Computed values

## WC-type NbN, +1.2% [11-20]/[0001] shear strain
DFT (r2SCAN) results
density of states within about 0.2 eV of the Fermi level: 0.089 states/eV per atom
energy relative to the unstrained cell: 1.104 meV/atom
shear stress: 2.714 GPa

## titanium zinc germanide (Ti2ZnGe3) in Amm2, +1% biaxial strain parallel to (100)
DFT-PBEsol results
density of states within about 0.2 eV of the Fermi level: 0.505 states/eV per atom
energy relative to the unstrained cell: 1.902 meV/atom
mean in-plane stress, positive in tension: 1.929 GPa